DFT results

At the hybrid DFT (HSE06) level, Pb on Si's site in alpha-quartz SiO2 (P3221) (charge -1, spin 1/2, about C1 symmetry, nucleus: O with 2 Si at 1.59 to 1.60 Å, 4.52 Å from the atom with the most spin) shows a principal ¹⁷O hyperfine value (smallest in size) of -6.98 MHz, a principal ¹⁷O hyperfine value (middle in size) of -7.13 MHz, a principal ¹⁷O hyperfine value (largest in size) of -11.7 MHz and a core-polarization part of the isotropic ¹⁷O hyperfine coupling of 1.01 MHz.